Task: estimate the WC result for KAuC2N2 (R-3m).
Answer: hole effective mass mh* harmonically averaged over directions 3.550 m0